## gaseous AgS⁻, singlet, anion of: silver monosulfide
ωB97X-D3(BJ) results
Ag Hirshfeld charge: -0.13 e
S Hirshfeld charge: -0.87 e